DFT (PBE) gives NbSeCl (space group #160) an atomic volume of 24.1 Å³ per atom.
r2SCAN+rVV10 predicts that the tantalum nickel telluride Ta2NiTe2 (space group #12) (remark: the magnetic order is undecided) has a largest local moment of 0.29 Bohr magnetons, a net magnetization of 0.00 T, an unsigned degree of spin polarisation at EF of 0.0 % and an energetic preference for ferromagnetism over the lowest-lying alternative ordering of -3 meV per magnetic atom.
DFT (r2SCAN) predicts that Mn3Mg2Si5P10 (space group #1) (remark: the magnetic order is undecided) has a net magnetization of 0.25 μB per atom.
r2SCAN+U gives the zinc nickel fluoride ZnNiF5 (space group #15) a largest local moment of 0.97 Bohr magnetons, a net magnetization of 0.00 T and an energetic preference for ferromagnetism over the lowest-lying alternative ordering of -24 meV per magnetic atom.